First-principles data

When the anatase modification of TiO2 ((112)-oriented film under -3% biaxial strain, space group C2/c, axes of the ideal anatase cell with a ≤ b) is calculated with PBEsol on r2SCAN+rVV10 geometries (remark: this method missed its lab check), the optical relative permittivity parallel to a is 6.89, the high-frequency relative permittivity ε∞ in the b direction is 6.89 and the ε∞ along c is 6.28.